At the LDA level, Si3GeC4 (P-43m) shows a mixing enthalpy with respect to F$\bar{4}$3m SiC and F$\bar{4}$3m GeC of 4.774 meV/atom. According to HSE06, ordered Si$_{0.25}$Ge$_{0.75}$C (P$\bar{4}$3m) (remark: doubtful: it includes the strain energy of another functional's geometry) has a mixing enthalpy with respect to F$\bar{4}$3m SiC and F$\bar{4}$3m GeC of 5.881 meV/atom.